Computed values

DFT (LDA) predicts that monoclinic (P21/c) ZrO2 with Sc on 12.5% of the cation sites and compensating vacancies on 3.12% of the O sites (clamped to the polar phase's (111) plane at +2% biaxial strain, in its own lowest orientation, one quasi-random Zr28Sc4O62 cell) (remark: not checked against measurements) has a pseudocubic lattice parameter, shortest axis of 4.936 Å, an intermediate pseudocubic lattice parameter of 5.051 Å and a long-axis lattice parameter of the pseudocubic cell of 5.292 Å. DFT (r2SCAN) predicts that the non-polar Pbcn phase of HfO2 with 6.25% of the cations replaced by La and 6.25% by Ta (clamped to the polar phase's (001) plane at -2% biaxial strain, in its own lowest orientation, one quasi-random Hf28La2Ta2O64 cell) (remark: not checked against measurements) has a pseudocubic lattice parameter, shortest axis of 4.968 Å, an intermediate pseudocubic lattice parameter of 5.168 Å and a long-axis lattice parameter of the pseudocubic cell of 5.747 Å. hybrid DFT (HSE06) gives monoclinic P21/c HfO2 with 6.25% cation-site Li doping and 4.69% of O sites vacant for charge compensation (stress-free, one quasi-random Hf30Li2O61 cell) (remark: not checked against measurements) a pseudocubic lattice parameter, shortest axis of 5.132 Å, an intermediate pseudocubic lattice parameter of 5.148 Å and a long-axis lattice parameter of the pseudocubic cell of 5.299 Å. DFT (LDA) predicts that O-deficient orthorhombic Pca2_1 HfO2 with uncompensated vacancies on 3.12% of the O sites (clamped to the polar phase's (111) plane at +2% biaxial strain, in its own lowest orientation, Hf32O62 cell) (remark: not checked against measurements) has a pseudocubic lattice parameter, shortest axis of 5.010 Å, an intermediate pseudocubic lattice parameter of 5.018 Å and a long-axis lattice parameter of the pseudocubic cell of 5.226 Å. DFT (LDA) gives antipolar orthorhombic (Pbca) Hf0.5Zr0.5O2 with La on 3.12% of the cation sites and H on 1.56% of the anion sites (stress-free, one quasi-random Zr16Hf15LaO63H cell) (remark: not checked against measurements) a pseudocubic lattice parameter, shortest axis of 4.986 Å, an intermediate pseudocubic lattice parameter of 5.035 Å and a long-axis lattice parameter of the pseudocubic cell of 5.202 Å. r²SCAN+rVV10 gives HfO2 + 12.5 at.% Al (cation basis), orthorhombic Pbca, antipolar, with 3.12% of O sites empty to balance the dopant charge (clamped to the polar phase's (111) plane at +2% biaxial strain, in its own lowest orientation, one quasi-random Hf28Al4O62 cell) (remark: not checked against measurements) a pseudocubic lattice parameter, shortest axis of 4.994 Å, an intermediate pseudocubic lattice parameter of 5.083 Å and a long-axis lattice parameter of the pseudocubic cell of 5.221 Å. DFT (r2SCAN) predicts that charge-compensated Gd-doped HfO2, space group Pbcn (No. 60), 6.25% cation-site doping, 1.56% of O sites vacant (clamped to the polar phase's (001) plane at -2% biaxial strain, in its own lowest orientation, one quasi-random Hf30Gd2O63 cell) (remark: not checked against measurements) has a pseudocubic lattice parameter, shortest axis of 4.948 Å, an intermediate pseudocubic lattice parameter of 5.162 Å and a long-axis lattice parameter of the pseudocubic cell of 5.732 Å. DFT (LDA) gives Hf0.5Zr0.5O2 + 6.25 at.% Gd (cation basis), orthorhombic Pbca, antipolar, with 1.56% of O sites empty to balance the dopant charge (clamped to the polar phase's (001) plane at +2% biaxial strain, in its own lowest orientation, one quasi-random Hf15Zr15Gd2O63 cell) (remark: not checked against measurements) a pseudocubic lattice parameter, shortest axis of 4.910 Å, an intermediate pseudocubic lattice parameter of 5.115 Å and a long-axis lattice parameter of the pseudocubic cell of 5.317 Å.